{"compound": "wurtzite Al0.83Sc0.17N with La on 4.17% of the cation sites", "system": "stress-free, one quasi-random Al38Sc8La2N48 cell, uniform polarization reversal through the layered hexagonal structure", "method": "r2SCAN+rVV10", "remark": "not checked against measurements", "switching barrier [meV per formula unit]": 207.2, "energy of the reversed state relative to the start, with the dopants left in place [meV per formula unit]": 0.5, "spontaneous polarization (half the charge switched along c) [μC/cm²]": 121.2}
{"compound": "polar orthorhombic (Pca21) ZrO₂ with Ge on 6.25% of the cation sites", "system": "ε = 0% (biaxial), (001) film, Zr₃₀Ge₂O₆₄ SQS supercell, uniform P reversal, spacer and polar layers trading places", "method": "DFT-r2SCAN", "remark": "not checked against measurements", "switching barrier [meV per formula unit]": 14.5, "energy of the reversed state relative to the start, with the dopants left in place [meV per formula unit]": 0.0, "spontaneous polarization (half the charge switched along c) [μC/cm²]": 40.1}
{"compound": "Yb-doped wurtzite GaN with Yb on 25% of cation sites", "system": "stress-free, single Ga₃₆Yb₁₂N₄₈ special quasirandom structure, lowest-barrier path found without constraints for polarization reversal in 48 formula units", "method": "r2SCAN+rVV10", "remark": "not checked against measurements", "switching barrier [meV per formula unit]": 84.7}
{"compound": "hexagonal wurtzite AlN having Zn on 6.25% of its cation sites and compensating vacancies on 2.08% of its N sites", "system": "zero external stress, single Al₄₅Zn₃N₄₇ SQS cell, concerted ferroelectric switching via layered hexagonal geometry", "method": "DFT-PBEsol", "remark": "not checked against measurements", "switching barrier [meV per formula unit]": 166.6, "energy of the reversed state relative to the start, with the dopants left in place [meV per formula unit]": 2.3}
{"compound": "polar orthorhombic (Pca21) HfO2 with Yb on 12.5% of the cation sites and compensating vacancies on 3.12% of the O sites", "system": "stress-free, one quasi-random Hf28Yb4O62 cell, uniform polarization reversal through the tetragonal structure", "method": "DFT (LDA)", "remark": "not checked against measurements", "switching barrier [meV per formula unit]": 31.5, "energy of the reversed state relative to the start, with the dopants left in place [meV per formula unit]": 28.7, "spontaneous polarization (half the charge switched along c) [μC/cm²]": 40.0}
{"compound": "vacancy-compensated Sm-doped Pca2₁ Hf₀.₅Zr₀.₅O₂, Sm on 6.25% of cation sites and vacancies on 1.56% of O sites", "system": "no applied stress, Hf₁₅Zr₁₅Sm₂O₆₃ quasirandom supercell (one configuration), homogeneous reversal via polar-spacer layer interchange", "method": "DFT-PBEsol", "remark": "not checked against measurements", "switching barrier [meV per formula unit]": 46.3, "energy of the reversed state relative to the start, with the dopants left in place [meV per formula unit]": 20.0, "spontaneous polarization (half the charge switched along c) [μC/cm²]": 48.3}
{"compound": "lanthanum- and titanium-doped Pca2_1 Hf₀.₅Zr₀.₅O₂ with the two dopants on 6.25% and 3.12% of the cation sites respectively and 1.56% of the O sites vacant for charge compensation", "system": "σ = 0, Zr₁₅Hf₁₄La₂TiO₆₃ SQS (one configuration), homogeneous P reversal through P4_2/nmc", "method": "r2SCAN+rVV10", "remark": "not checked against measurements", "switching barrier [meV per formula unit]": 34.1, "energy of the reversed state relative to the start, with the dopants left in place [meV per formula unit]": 9.6, "spontaneous polarization (half the charge switched along c) [μC/cm²]": 47.3}
{"compound": "Ga-doped wurtzite Al₀.₇₅Sc₀.₂₅N with Ga on 33.3% of cation sites", "system": "stress-free, single Al₂₀Ga₁₆Sc₁₂N₄₈ special quasirandom structure, lowest-barrier path found without constraints for polarization reversal in 48 formula units", "method": "DFT-PBEsol", "remark": "not checked against measurements", "switching barrier [meV per formula unit]": 79.8}
{"compound": "polar o-phase HfO₂ with Zr replacing 75% of the cations plane by plane, in adjacent cation planes normal to its b axis", "system": "Zr₂₄Hf₈O₆₄ cell at zero stress, coherent polarization reversal along the Pbcm pathway, O ions moving across the cation planes", "method": "DFT (LDA)", "remark": "not checked against measurements", "switching barrier [meV per formula unit]": 139.7, "energy of the reversed state relative to the start, with the dopants left in place [meV per formula unit]": -0.1, "spontaneous polarization (half the charge switched along c) [μC/cm²]": 66.4}
{"compound": "vacancy-compensated Mg-doped Pca2₁ ZrO₂, Mg on 6.25% of cation sites and vacancies on 3.12% of O sites", "system": "no applied stress, Zr₃₀Mg₂O₆₂ quasirandom supercell (one configuration), homogeneous reversal via polar-spacer layer interchange", "method": "r2SCAN+rVV10", "remark": "not checked against measurements", "switching barrier [meV per formula unit]": 28.9, "energy of the reversed state relative to the start, with the dopants left in place [meV per formula unit]": 25.1, "spontaneous polarization (half the charge switched along c) [μC/cm²]": 42.8}
{"compound": "Cd-doped wurtzite ZnO with Cd on 8.33% of cation sites", "system": "zero external stress, single Zn₄₄Cd₄O₄₈ SQS cell, concerted ferroelectric switching via layered hexagonal geometry", "method": "r2SCAN+rVV10", "remark": "not checked against measurements", "switching barrier [meV per formula unit]": 103.7, "energy of the reversed state relative to the start, with the dopants left in place [meV per formula unit]": 0.0, "spontaneous polarization (half the charge switched along c) [μC/cm²]": 83.3}
{"compound": "vacancy-compensated Sc-doped Pca2₁ ZrO₂, Sc on 6.25% of cation sites and vacancies on 1.56% of O sites", "system": "Zr₃₀Sc₂O₆₃ SQS (one configuration), (111) film strained biaxially by -1%, collective polarization reversal, anions crossing the cation planes, Pbcm-mediated", "method": "DFT (LDA)", "remark": "not checked against measurements", "switching barrier [meV per formula unit]": 130.7, "energy of the reversed state relative to the start, with the dopants left in place [meV per formula unit]": 4.2, "spontaneous polarization (half the charge switched along c) [μC/cm²]": 65.8}
{"compound": "W-doped polar orthorhombic (Pca2_1) Hf₀.₅Zr₀.₅O₂ with W on 12.5% of the cation sites and compensating vacancies on 6.25% of the cation sites", "system": "σ = 0, Zr₁₄Hf₁₂W₄O₆₄ SQS (one configuration), homogeneous P reversal through P4_2/nmc", "method": "DFT-r2SCAN", "remark": "not checked against measurements; the polar phase is strongly distorted; the tetragonal structure is distorted", "switching barrier [meV per formula unit]": 92.6, "energy of the reversed state relative to the start, with the dopants left in place [meV per formula unit]": 33.3, "spontaneous polarization (half the charge switched along c) [μC/cm²]": 33.9}
{"compound": "wurtzite GaN with Mg on 4.17% of the cation sites and Ti on 4.17% of the cation sites", "system": "stress-free, one quasi-random Ga44Mg2Ti2N48 cell, lowest unconstrained path found for polarization reversal in 48 formula units", "method": "DFT (LDA)", "remark": "not checked against measurements", "switching barrier [meV per formula unit]": 112.5}
{"compound": "Gd- and Ta-codoped o-ZrO₂ (Pca2₁), Gd at 3.12% and Ta at 3.12% of the cation sublattice", "system": "0 GPa, one Zr₃₀GdTaO₆₄ quasirandom supercell, spatially uniform +P to −P switching, cross-plane oxygen motion through Pbcm", "method": "DFT-PBEsol", "remark": "not checked against measurements", "switching barrier [meV per formula unit]": 133.7, "energy of the reversed state relative to the start, with the dopants left in place [meV per formula unit]": 0.1, "spontaneous polarization (half the charge switched along c) [μC/cm²]": 66.4}
{"compound": "Lu-doped wurtzite GaN with Lu on 16.7% of cation sites", "system": "(0001) thin film, -2% epitaxial strain, one Ga₄₀Lu₈N₄₈ SQS supercell, lowest unconstrained path found for ferroelectric switching of 48 f.u.", "method": "DFT-r2SCAN", "remark": "not checked against measurements", "switching barrier [meV per formula unit]": 99.9}
{"compound": "polar orthorhombic (Pca21) HfO2 with Ba on 3.12% of the cation sites and compensating vacancies on 1.56% of the O sites", "system": "(001) film at 0% biaxial strain, one quasi-random Hf31BaO63 cell, lowest unconstrained path found for polarization reversal in 32 formula units", "method": "DFT (LDA)", "remark": "not checked against measurements", "switching barrier [meV per formula unit]": 35.8}
{"compound": "Al- and Ta-codoped o-ZrO₂ (Pca2₁), Al at 12.5% and Ta at 12.5% of the cation sublattice", "system": "stress-free, single Zr₂₄Al₄Ta₄O₆₄ special quasirandom structure, lowest-barrier path found without constraints for polarization reversal in 32 formula units", "method": "DFT-PBEsol", "remark": "not checked against measurements", "switching barrier [meV per formula unit]": 6.6}
{"compound": "vacancy-compensated Gd-doped Pca2₁ HfO₂, Gd on 12.5% of cation sites and vacancies on 3.12% of O sites", "system": "0 GPa, one Hf₂₈Gd₄O₆₂ quasirandom supercell, spatially uniform +P to −P switching, cross-plane oxygen motion through Pbcm", "method": "DFT-PBEsol", "remark": "not checked against measurements", "switching barrier [meV per formula unit]": 174.4, "energy of the reversed state relative to the start, with the dopants left in place [meV per formula unit]": 24.1, "spontaneous polarization (half the charge switched along c) [μC/cm²]": 69.4}
{"compound": "polar orthorhombic (Pca21) HfO2 with Co on 6.25% of the cation sites and compensating vacancies on 3.12% of the O sites", "system": "stress-free, one quasi-random Hf30Co2O62 cell, lowest unconstrained path found for polarization reversal in 32 formula units", "method": "DFT-PBEsol", "remark": "not checked against measurements", "switching barrier [meV per formula unit]": 33.7}
{"compound": "polar orthorhombic (Pca21) Hf₀.₅Zr₀.₅O₂ with Sn on 12.5% of the cation sites", "system": "0 GPa, one Hf₁₄Zr₁₄Sn₄O₆₄ quasirandom supercell, spatially uniform +P to −P switching, cross-plane oxygen motion through Pbcm", "method": "r2SCAN+rVV10", "remark": "not checked against measurements", "switching barrier [meV per formula unit]": 147.0, "energy of the reversed state relative to the start, with the dopants left in place [meV per formula unit]": 0.9, "spontaneous polarization (half the charge switched along c) [μC/cm²]": 71.0}
{"compound": "vacancy-compensated Ba-doped Pca2₁ ZrO₂, Ba on 3.12% of cation sites and vacancies on 1.56% of O sites", "system": "ε = -1% (biaxial), (001) film, Zr₃₁BaO₆₃ SQS supercell, uniform P reversal, spacer and polar layers trading places", "method": "DFT-r2SCAN", "remark": "not checked against measurements", "switching barrier [meV per formula unit]": 57.2, "energy of the reversed state relative to the start, with the dopants left in place [meV per formula unit]": 31.3, "spontaneous polarization (half the charge switched along c) [μC/cm²]": 50.0}
{"compound": "vacancy-compensated Mg-doped Pca2₁ ZrO₂, Mg on 3.12% of cation sites and vacancies on 1.56% of O sites", "system": "(001) thin film, +1% epitaxial strain, one Zr₃₁MgO₆₃ SQS supercell, lowest unconstrained path found for ferroelectric switching of 32 f.u.", "method": "HSE06 on r2SCAN+rVV10 geometries", "remark": "not checked against measurements; the path passes a structure below both polar states; its saddle is one of uniform reversal", "switching barrier [meV per formula unit]": 18.3}
{"compound": "La-doped wurtzite Ga₀.₇₅Sc₀.₂₅N with La on 8.33% of cation sites", "system": "zero external stress, single Ga₃₂Sc₁₂La₄N₄₈ SQS cell, concerted ferroelectric switching via layered hexagonal geometry", "method": "DFT-PBEsol", "remark": "not checked against measurements", "switching barrier [meV per formula unit]": 230.2, "energy of the reversed state relative to the start, with the dopants left in place [meV per formula unit]": 10.7, "spontaneous polarization (half the charge switched along c) [μC/cm²]": 112.9}
{"compound": "gallium- and scandium-doped Pca2_1 ZrO₂ with the two dopants on 6.25% and 6.25% of the cation sites respectively and 3.12% of the O sites vacant for charge compensation", "system": "stress-free, single Zr₂₈Ga₂Sc₂O₆₂ special quasirandom structure, lowest-barrier path found without constraints for polarization reversal in 32 formula units", "method": "DFT (LDA)", "remark": "not checked against measurements; the polar phase is strongly distorted", "switching barrier [meV per formula unit]": 42.4}
{"compound": "Hf₀.₅Zr₀.₅O₂ in space group Pca2₁ (No. 29)", "system": "(001) thin film, -1% epitaxial strain, one Hf₁₆Zr₁₆O₆₄ SQS supercell, lowest unconstrained path found for ferroelectric switching of 32 f.u.", "method": "DFT-PBEsol", "remark": "not checked against measurements", "switching barrier [meV per formula unit]": 30.4}
{"compound": "wurtzite GaN with B on 6.25% of the cation sites", "system": "stress-free, one quasi-random Ga45B3N48 cell, lowest unconstrained path found for polarization reversal in 48 formula units", "method": "DFT-r2SCAN", "remark": "not checked against measurements", "switching barrier [meV per formula unit]": 113.4}
{"compound": "lanthanum- and silicon-doped Pca2_1 Hf₀.₅Zr₀.₅O₂ with the two dopants on 6.25% and 3.12% of the cation sites respectively and 1.56% of the O sites vacant for charge compensation", "system": "stress-free, single Zr₁₅Hf₁₄La₂SiO₆₃ special quasirandom structure, lowest-barrier path found without constraints for polarization reversal in 32 formula units", "method": "r2SCAN+rVV10", "remark": "not checked against measurements", "switching barrier [meV per formula unit]": 18.8}
{"compound": "polar orthorhombic (Pca21) HfO2 with La on 3.12% of the cation sites and F on 1.56% of the anion sites", "system": "stress-free, one quasi-random Hf31LaO63F cell, uniform polarization reversal with the polar and spacer layers swapping roles", "method": "r2SCAN+rVV10", "remark": "not checked against measurements", "switching barrier [meV per formula unit]": 88.6, "energy of the reversed state relative to the start, with the dopants left in place [meV per formula unit]": 13.5, "spontaneous polarization (half the charge switched along c) [μC/cm²]": 52.1}
{"compound": "vacancy-compensated Cr-doped Pca2₁ Hf₀.₅Zr₀.₅O₂, Cr on 6.25% of cation sites and vacancies on 1.56% of O sites", "system": "no applied stress, Hf₁₅Zr₁₅Cr₂O₆₃ quasirandom supercell (one configuration), homogeneous reversal via polar-spacer layer interchange", "method": "r2SCAN+rVV10", "remark": "not checked against measurements; the band's highest image may be no saddle; another path to the same state is lower", "switching barrier [meV per formula unit]": 90.9}
{"compound": "Mg-doped wurtzite ZnO with Mg on 50% of cation sites", "system": "(0001) thin film, +2% epitaxial strain, one Zn₂₄Mg₂₄O₄₈ SQS supercell, lowest unconstrained path found for ferroelectric switching of 48 f.u.", "method": "DFT-PBEsol", "remark": "not checked against measurements", "switching barrier [meV per formula unit]": 45.9}
{"compound": "polar orthorhombic (Pca21) Hf₀.₅Zr₀.₅O₂ with Ti on 9.38% of the cation sites", "system": "0 GPa, one Zr₁₅Hf₁₄Ti₃O₆₄ quasirandom supercell, spatially uniform +P to −P switching, cross-plane oxygen motion through Pbcm", "method": "r2SCAN+rVV10", "remark": "not checked against measurements", "switching barrier [meV per formula unit]": 130.4, "energy of the reversed state relative to the start, with the dopants left in place [meV per formula unit]": 1.5, "spontaneous polarization (half the charge switched along c) [μC/cm²]": 71.3}